{"compound": "chalcopyrite-type zinc germanium phosphide", "method": "Boltzmann equation in r²SCAN+rVV10", "r2SCAN BTE coherent share of κ_lat at room temperature [%]": 0.48, "lattice thermal conductivity anisotropy ratio κ_max/κ_min at room temperature (BTE, r2SCAN)": 1.04, "smallest principal value of the lattice thermal conductivity tensor at room temperature from the Boltzmann transport equation with r²SCAN [W/m-K]": 42.35, "⟨Γ/ω⟩ (phonon BTE, r2SCAN, 300 K) [%]": 0.66, "r2SCAN BTE lattice thermal conductivity at room temperature, averaged over x, y and z [W/m-K]": 43.61, "experiment": "thermal conductivity 0.35 W/(cm K) (chalcopyrite, single crystal)"}
{"compound": "Cu2InAlTe4", "space_group": "I-4", "method": "Boltzmann equation in r²SCAN+rVV10", "r2SCAN BTE coherent share of κ_lat at room temperature [%]": 0.89, "lattice thermal conductivity anisotropy ratio κ_max/κ_min at room temperature (BTE, r2SCAN)": 1.08, "smallest principal value of the lattice thermal conductivity tensor at room temperature from the Boltzmann transport equation with r²SCAN [W/m-K]": 7.85, "⟨Γ/ω⟩ (phonon BTE, r2SCAN, 300 K) [%]": 1.18, "average κ_lat (r2SCAN+vdW, 300 K) [W/m-K]": 8.3}
{"compound": "Cd4OF6", "space_group": "P42/nmc", "method": "Boltzmann equation in r²SCAN", "r2SCAN BTE coherent share of κ_lat at room temperature [%]": 17.59, "lattice thermal conductivity anisotropy ratio κ_max/κ_min at room temperature (BTE, r2SCAN)": 1.03, "smallest principal value of the lattice thermal conductivity tensor at room temperature from the Boltzmann transport equation with r²SCAN [W/m-K]": 3.13, "⟨Γ/ω⟩ (phonon BTE, r2SCAN, 300 K) [%]": 5.59, "isotropic average of the lattice thermal conductivity at room temperature at the r2SCAN level [W/m-K]": 3.2}
{"compound": "BeCdSi₂Sb₄", "space_group": "I4̄", "method": "Boltzmann equation in r²SCAN", "r2SCAN BTE coherent share of κ_lat at room temperature [%]": 0.24, "lattice thermal conductivity anisotropy ratio κ_max/κ_min at room temperature (BTE, r2SCAN)": 1.29, "smallest principal value of the lattice thermal conductivity tensor at room temperature from the Boltzmann transport equation with r²SCAN [W/m-K]": 12.55, "⟨Γ/ω⟩ (phonon BTE, r2SCAN, 300 K) [%]": 0.49, "isotropic average of the lattice thermal conductivity at room temperature at the r2SCAN level [W/m-K]": 14.9}
{"compound": "ZnAl2O4 spinel", "space_group": "Fd-3m", "method": "Boltzmann equation in r²SCAN", "r2SCAN BTE coherent share of κ_lat at room temperature [%]": 3.32, "lattice thermal conductivity anisotropy ratio κ_max/κ_min at room temperature (BTE, r2SCAN)": 1.00, "smallest principal value of the lattice thermal conductivity tensor at room temperature from the Boltzmann transport equation with r²SCAN [W/m-K]": 29.19, "r2SCAN average phonon linewidth-to-frequency ratio at room temperature [%]": 0.8, "isotropic average of the lattice thermal conductivity at room temperature at the r2SCAN level [W/m-K]": 29.19, "experiment": "thermal conductivity 27.3 W/(m K) (ceramic, 97.0% dense, xenon flash)"}
{"compound": "α-quartz SiO2", "space_group": "P3221", "method": "Boltzmann equation in r²SCAN", "r2SCAN BTE coherent share of κ_lat at room temperature [%]": 6.00, "lattice thermal conductivity anisotropy ratio κ_max/κ_min at room temperature (BTE, r2SCAN)": 1.77, "smallest principal value of the lattice thermal conductivity tensor at room temperature from the Boltzmann transport equation with r²SCAN [W/m-K]": 4.76, "r2SCAN average phonon linewidth-to-frequency ratio at room temperature [%]": 1.8, "isotropic average of the lattice thermal conductivity at room temperature at the r2SCAN level [W/m-K]": 5.98, "experiment": "thermal conductivity 9 W/(m K) (quartz, typical rounded value)"}
{"compound": "La5AlSi2O13", "space_group": "Pm", "method": "Boltzmann equation in r²SCAN", "r2SCAN BTE coherent share of κ_lat at room temperature [%]": 40.98, "lattice thermal conductivity anisotropy ratio κ_max/κ_min at room temperature (BTE, r2SCAN)": 1.14, "smallest principal value of the lattice thermal conductivity tensor at room temperature from the Boltzmann transport equation with r²SCAN [W/m-K]": 1.35, "⟨Γ/ω⟩ (phonon BTE, r2SCAN, 300 K) [%]": 5.17, "isotropic average of the lattice thermal conductivity at room temperature at the r2SCAN level [W/m-K]": 1.45}
{"compound": "K₂ThMo₃O₁₂", "space_group": "C2/c", "method": "Boltzmann equation in r²SCAN", "r2SCAN BTE coherent share of κ_lat at room temperature [%]": 36.25, "lattice thermal conductivity anisotropy ratio κ_max/κ_min at room temperature (BTE, r2SCAN)": 1.92, "smallest principal value of the lattice thermal conductivity tensor at room temperature from the Boltzmann transport equation with r²SCAN [W/m-K]": 0.75, "⟨Γ/ω⟩ (phonon BTE, r2SCAN, 300 K) [%]": 3.83, "isotropic average of the lattice thermal conductivity at room temperature at the r2SCAN level [W/m-K]": 1}
{"compound": "Sc₂GeI₂", "space_group": "R3̄m", "method": "Boltzmann equation in r²SCAN+rVV10", "r2SCAN BTE coherent share of κ_lat at room temperature [%]": 1.67, "lattice thermal conductivity anisotropy ratio κ_max/κ_min at room temperature (BTE, r2SCAN)": 9.11, "smallest principal value of the lattice thermal conductivity tensor at room temperature from the Boltzmann transport equation with r²SCAN [W/m-K]": 0.89, "⟨Γ/ω⟩ (phonon BTE, r2SCAN, 300 K) [%]": 1.41, "r2SCAN BTE lattice thermal conductivity at room temperature, averaged over x, y and z [W/m-K]": 5.67}
{"compound": "Bi₂OSe₂", "space_group": "P4/nmm", "method": "Boltzmann equation in r²SCAN+rVV10", "r2SCAN BTE coherent share of κ_lat at room temperature [%]": 10.44, "mean phonon Γ/ω (r2SCAN+vdW, 300 K) [%]": 5.7, "r2SCAN BTE lattice thermal conductivity at room temperature, averaged over x, y and z [W/m-K]": 1.84}
{"compound": "AgAl3As2Te2", "space_group": "P-4m2", "method": "Boltzmann equation in r²SCAN", "r2SCAN BTE coherent share of κ_lat at room temperature [%]": 3.41, "lattice thermal conductivity anisotropy ratio κ_max/κ_min at room temperature (BTE, r2SCAN)": 3.00, "smallest principal value of the lattice thermal conductivity tensor at room temperature from the Boltzmann transport equation with r²SCAN [W/m-K]": 1.19, "⟨Γ/ω⟩ (phonon BTE, r2SCAN, 300 K) [%]": 1.90, "isotropic average of the lattice thermal conductivity at room temperature at the r2SCAN level [W/m-K]": 2.77}
{"compound": "CdGa4As4S", "space_group": "R3m", "method": "Boltzmann equation in r²SCAN+rVV10", "r2SCAN BTE coherent share of κ_lat at room temperature [%]": 0.71, "lattice thermal conductivity anisotropy ratio κ_max/κ_min at room temperature (BTE, r2SCAN)": 2.09, "smallest principal value of the lattice thermal conductivity tensor at room temperature from the Boltzmann transport equation with r²SCAN [W/m-K]": 9.19, "⟨Γ/ω⟩ (phonon BTE, r2SCAN, 300 K) [%]": 0.72, "r2SCAN BTE lattice thermal conductivity at room temperature, averaged over x, y and z [W/m-K]": 15.84, "r²SCAN+rVV10 κl,avg at room temperature and grain size d = 20 nm [W/m-K]": 3.79}